Simulation summary

trigonal K₂BaMnV₂O₈ (space group P3̄m1, no. 164), Ba_K× center, calculated in a cell of 28 atoms by PBEsol => calculated HOMO-LUMO gap 0.000 eV
hexagonal WO₃ (space group P6/mmm, no. 191), Ag_W center, 16.7% Ag doping by DD-RSH-CAM (remark: doubtful: a hybrid seldom loses a moment, so this one has probably kept a false state from its start) => calculated HOMO-LUMO gap 0.000 eV, total magnetic moment per cell 0.000 Bohr magnetons, largest local spin magnetic moment μ_spin 0.000 Bohr magnetons
trigonal Ta₄NbV₃C₄ (space group P3m1, no. 156) by LDA => calculated HOMO-LUMO gap 0.000 eV
rhombohedral RbAu₃Si (space group R3, no. 146), Ge_Si center, sublattice concentration 1/7 by BLYP+D3 => calculated HOMO-LUMO gap 0.135 eV
LuScO2 (space group R-3m), S substituting for O, 6.25% S by PBEsol (remark: doubtful) => calculated HOMO-LUMO gap 0.000 eV
Ga6P4AsSb (space group P3m1), Te substituting for P (site 4 of 4), 1 in 16 by HSE06 => calculated HOMO-LUMO gap 0.000 eV
triclinic In₂Al₅GeSb₆ (space group P1, no. 1), middle pair by r²SCAN => calculated HOMO-LUMO gap 0.000 eV
monoclinic Hg₂ZnSTe₂ (space group Cm, no. 8), As_Te center (site 2 of 4), 8.33% As doping by HSE06 => calculated HOMO-LUMO gap 0.000 eV
rhombohedral In₃GaAs₄ (space group R3m, no. 160), V_Ga× center (site 1 of 2), calculated in a cell of 48 atoms by HSE06 => calculated HOMO-LUMO gap 0.000 eV
triclinic Hg₅ZnSeTe₅ (space group P1, no. 1), Bi_Te center (site 4 of 5), sublattice concentration 1/15 by HSE06 => calculated HOMO-LUMO gap 0.000 eV
Ag2SiSeTe2 (space group Cm), Sn substituting for Si, 1 in 6 by LDA => calculated HOMO-LUMO gap 0.062 eV
Ge2STe (space group R3m), neutral S vacancy, 28-atom cell by PBEsol => calculated HOMO-LUMO gap 0.000 eV
Mg2Si (space group Fm-3m), S substituting for Si, 1 in 16 by PBEsol+D3(BJ) => calculated HOMO-LUMO gap 0.000 eV
chalcopyrite CuInTe₂, Cd_Cu center, sublattice concentration 1/8 by optB88-vdW => calculated HOMO-LUMO gap 0.000 eV
Cs4Ag2PBi (space group Amm2), neutral Ag vacancy, 32-atom cell by HSE06 => calculated HOMO-LUMO gap 0.000 eV
Li4Mg2SiGe (space group Cmm2), neutral F interstitial, 32-atom cell by PBEsol+D3 => calculated HOMO-LUMO gap 0.000 eV
monoclinic Pb₅S₂SeTe₂ (space group C2/m, no. 12), V_Te× center, calculated in a cell of 30 atoms by M06-2X => calculated HOMO-LUMO gap 2.425 eV
triclinic Hg₁₃Bi₂Se₉Te₆ (space group P1, no. 1), pair in the close arrangement by r²SCAN => calculated HOMO-LUMO gap 0.000 eV
tetragonal In₂GaAlTe₄ (space group I4̄2m, no. 121) by N12 => calculated HOMO-LUMO gap 0.000 eV
monoclinic TaNbP₂ (space group C2, no. 5), Ti_Ta center (site 2 of 2), 11.1% Ti doping by PBEsol => calculated HOMO-LUMO gap 0.000 eV
monoclinic MoOCl₃ (space group C2, no. 5), N_O center, sublattice concentration 1/6 by HSE06 => calculated HOMO-LUMO gap 1.544 eV, total magnetic moment per cell 5 Bohr magnetons, largest local spin magnetic moment μ_spin 0.842 Bohr magnetons
trigonal InGa₅As₄Sb₂ (space group P3m1, no. 156), Zn_Ga center (site 5 of 5), sublattice concentration 1/15 by SCAN+rVV10 (remark: doubtful: the cell isn't fully relaxed) => calculated HOMO-LUMO gap 0.000 eV
triclinic Pb₅Sn₂Se₆Te (space group P1, no. 1), V_Se× center (site 6 of 6), calculated in a cell of 28 atoms by HSE06 => calculated HOMO-LUMO gap 0.114 eV
AgCrTiS4 (space group I212121), Bi substituting for Ti, 1 in 4 by revTPSS (remark: doubtful: the moment doesn't fit the electron count, so bands are partly filled on this k-mesh) => calculated HOMO-LUMO gap 0.000 eV